First-principles data

| Formula | Symmetry | Theory | Remark | Energy release (−ΔE) on reactive uptake of O2 [eV per molecule] |
|---|---|---|---|---|
| HgAs2S4 | P1 | r²SCAN | the crystal is unstable | 3.85 |